{"formula": "BN", "sg": "P6₃/mmc", "case": "starting prototype: NiAs", "xc": "vdW-DF-C09", "enthalpy of formation [eV per atom]": 0.04, "lab value": "BN (hexagonal, P63/mmc): formation enthalpy -253.9 kJ/mol (298 K)"}
{"formula": "double perovskite Sr₂CoTeO₆", "xc": "PBE+U", "enthalpy of formation [eV per atom]": -2.34}
{"formula": "K₆TiCrO₇", "sg": "Pc", "xc": "PBE+U", "enthalpy of formation [eV per atom]": -2.25}
{"formula": "Ga₅Al₅C₆N₂", "sg": "P3m1", "xc": "PBEsol", "enthalpy of formation [eV per atom]": -0.07}
{"formula": "CuCl₂", "sg": "P4/mmm", "xc": "PBEsol+D3(BJ)", "enthalpy of formation [eV per atom]": -0.31, "lab value": "CuCl2 (C2/m): formation enthalpy -52.3 kcal/mol (298 K)"}
{"formula": "WNbS₃Te", "sg": "P6̄m2", "xc": "optB88-vdW", "remark": "doubtful: it includes the strain energy of another functional's geometry", "enthalpy of formation [eV per atom]": -0.82}
{"formula": "Ir₄GeSi₃", "sg": "Pm", "xc": "MACE-MPA-0 (machine-learned potential)", "enthalpy of formation [eV per atom]": -0.61}
{"formula": "Dy2V2O7", "sg": "Fd-3m", "xc": "PBE+U", "enthalpy of formation [eV per atom]": -3.25}
{"formula": "Co2NiPtGe2Si2", "sg": "I4mm", "xc": "r2SCAN+rVV10", "remark": "doubtful: it includes the strain energy of another functional's geometry", "enthalpy of formation [eV per atom]": -0.20}
{"formula": "HfC", "sg": "P6₃/mmc", "xc": "PBEsol", "enthalpy of formation [eV per atom]": -0.71, "lab value": "HfC (fcc metal sublattice, Fm-3m): formation enthalpy -1.08 eV/atom (298 K)"}
{"formula": "Rb2TlBiCl6", "sg": "Fm-3m", "xc": "SCAN", "remark": "doubtful: it includes the strain energy of another functional's geometry", "enthalpy of formation [eV per atom]": -1.54}
{"formula": "SbNbCl₈", "sg": "Cmmm", "xc": "PBE+D3(BJ)", "enthalpy of formation [eV per atom]": -1.03}